compound & symmetry & system & theory & remark & electron affinity [eV] \\
\hline
NaSrAs (sodium strontium arsenide) & F-43m & (110) facet, thickness t = 7.6 Å & HISS+SOC & - & 2.64 \\
At$_4$Ba$_4$Pb & C2/m & (110) facet, thickness t = 9.6 Å & r²SCAN & - & 2.25 \\
In$_2$STe & - & sheet & TASK & doubtful & 4.06 \\
Al$_5$P$_2$Sb$_3$ & I-4m2 & (100) facet, thickness t = 8.3 Å & GGA-PBEsol & - & 4.32 \\
AlSnO$_3$ (aluminum tin oxide) & P-31m & (10-10) facet, thickness t = 8.6 Å & r²SCAN & - & 4.73 \\
GeTe2 & - & (001) film, about 12 Å thick, with Se for the outermost Te & GGA-PBEsol & - & 4.87 \\
Mo$_4$S$_8$Se$_2$Ti & - & iron replacing molybdenum (site 2 of 4) in a sheet, substituted fraction x = 1/8 & HSE & doubtful & 5.02 \\
Al$_4$NP$_3$ & R3m & (11-20) facet, thickness t = 7.4 Å & DFT-LDA & - & 4.32 \\
In$_2$ZrF$_6$ (indium zirconium fluoride) & C2/m & (010) facet, thickness t = 15.5 Å & GGA-PBEsol & - & 3.52 \\
Al$_3$As$_2$InP$_2$ & R3m & (11-20) facet, thickness t = 8.0 Å & HSE & - & 3.97 \\
CdSSe$_4$Zn$_4$ & I-4m2 & (100) facet, thickness t = 8.0 Å & HSE & - & 3.61 \\
CF$_2$Sc$_2$ & P-3m1 & sheet, 1L & HSE12s & - & 3.36 \\
BeCd$_4$Te$_5$ (beryllium cadmium telluride) & Imm2 & (100) facet, thickness t = 4.4 Å & r²SCAN & - & 3.13 \\
CuAlTe$_2$ (copper aluminum ditelluride) & - & sheet & r2SCAN+D3(BJ) & - & 3.22 \\
AsScTe & Pnma & (010) facet, thickness t = 7.8 Å & r2SCAN+SOC & - & 4.29 \\
RbMgCrBr$_6$ (rubidium magnesium chromium bromide) & - & (11-20) film, ~10 Å thick & WC & - & 5.27 \\
SSe$_2$Te$_2$Zn$_5$ & Cm & (010) facet, thickness t = 6.1 Å & HISS & doubtful: the step to a band edge, which was taken from another method's bands, may not hold here & 3.31 \\
GeO$_6$SiSn & P312 & (11-20) facet, thickness t = 7.2 Å & r²SCAN & doubtful: the cells may differ in a second way, such as a distortion that only some of them made, so their differences needn't come from the stated change & 5.57 \\
SrTcO3 & C2/m & (001) surface, 8.2 Å film & GGA-PBEsol & - & 3.93 \\
Cu$_4$ZrS$_4$ (copper zirconium sulfide) & I-42m & (001) facet, thickness t = 10.7 Å & MS0 & - & 4.50 \\
Ra2GeO4 & I4/mmm & (001) surface, 6.7 Å film & GGA-PBEsol & - & 1.09 \\
Sr$_2$CaI$_6$ (strontium calcium iodide) & - & selenium replacing iodine (next to 2 Ca and 1 Sr) in a sheet, substituted fraction x = 1/18 & HSE & - & 5.01 \\
CdZn$_4$O$_5$ (cadmium zinc oxide) & I-4 & (100) facet, thickness t = 3.7 Å & WC & - & 4.74 \\
NaLiSeO4 & I-4 & (100) surface, 5.3 Å film & HSEsol & - & 1.67 \\
MgPb$_2$Sn$_2$S$_5$ (magnesium lead tin sulfide) & R3m & (11-20) facet, thickness t = 8.0 Å & HSE & - & 2.90 \\
La2S3 & C2/m & (010) surface, 6.3 Å film & r²SCAN & - & 2.34 \\
In2TeSe & P-3m1 & sheet, 2 layers & HSEsol & - & 4.52 \\
Ca$_2$O$_6$SbSc & P2$_1$/c & (010) facet, thickness t = 5.6 Å & GGA-PBEsol & - & 3.06 \\
Na3ScF6 & P21/c & (001) surface, 12.2 Å film & HISS & - & 0.74 \\
BeP$_2$ (beryllium diphosphide) & P2$_1$/c & (001) facet, thickness t = 10.3 Å & DFT-LDA & - & 5.03 \\
LaZrSbO6 & P312 & (11-20) surface, 5.4 Å film & r²SCAN & - & 3.64 \\
Ge2Bi2Se5 & P-3m1 & sheet, 2 layers & rev-vdW-DF2 & - & 5.05 \\